DFT results

formula, case, functional, remark, C_Q(¹¹⁵In) [MHz], EFG asymmetry parameter η
amorphous InGaZnO4, "In atom (bonded to 6 O; to 5 O without the defect; 2.78 Å from the defect) at interstitial H (charge -1; as a hydroxyl; nearest metals Zn at 2.2 Å, Zn at 2.4 Å, In at 2.8 Å, Ga at 2.9 Å and Zn at 3.1 Å)", DFT (r2SCAN), "such values missed their lab check, which had only other elements; a learned potential made the glass; metals trap two of the electrons, and in HSE06 such forms are almost never as stable as charge +1; includes a lasting rearrangement of the glass", 109, 0.54
amorphous In-Ga-Zn oxide (In:Ga:Zn = 2:1:2), "In atom (with a share of the trapped electrons; neighbours O at 2.09, 2.16, 2.26 and 2.30 Å; nearest metal Ga at 2.59 Å; 3.62 Å from the defect) at an O vacancy holding one H (charge -1; as H on metal; the missing O was bonded to 2 Ga and 1 Zn; nearest metals Zn at 1.7 Å, Ga at 1.8 Å, Ga at 2.6 Å, Zn at 2.9 Å and In at 3.2 Å)", HSE06 on r²SCAN geometries, "such values missed their lab check, which had only other elements; a learned potential made the glass; it may ionize in a larger cell; metals trap two of the electrons, and in HSE06 such forms are almost never as stable as charge +1; includes a lasting rearrangement of the glass", 202, 0.43